Cu$_{2}$O$_{2}$Sr (I4$_{1}$/amd, no. 141), P$_{O}$ defect, on 1 of 20 sublattice sites
functional: r²SCAN
substitution energy E$_{sub}$: 3.82 eV

D019 Ni$_{3}$Sn, Y$_{Sn}$ defect, on 1 of 6 sublattice sites
functional: r²SCAN
substitution energy E$_{sub}$: -0.05 eV

NTaW (P4/nmm, no. 129), Nb$_{Ta}$ defect, on 1 of 8 sublattice sites
functional: r²SCAN
substitution energy E$_{sub}$: -0.10 eV

indium(III) sulfide (Pbam, no. 55), P$_{S}$ defect (site 2 of 3), on 1 of 24 sublattice sites
functional: rVV10
substitution energy E$_{sub}$: 1.87 eV

Al$_{8}$Ir$_{2}$Ti (Immm, no. 71), Ag$_{Ir}$ defect, on 1 of 6 sublattice sites
functional: GGA-PBEsol
substitution energy E$_{sub}$: 2.23 eV

delta-Al3Ni2 (P-3m1), Cr substituting for Al (6-fold site), 1 in 18
functional: GGA-PBEsol
substitution energy E$_{sub}$: 2.39 eV

AuC$_{2}$SnZr$_{4}$ (P$\bar{6}$m2, no. 187), Pd$_{Au}$ defect, on 1 of 4 sublattice sites
functional: GGA-PBEsol
substitution energy E$_{sub}$: 0.05 eV

V3C2Si (P63/mmc), Al substituting for Si, 1 in 8
functional: PET-OMAD-S (machine-learned potential)
substitution energy E$_{sub}$: 0.23 eV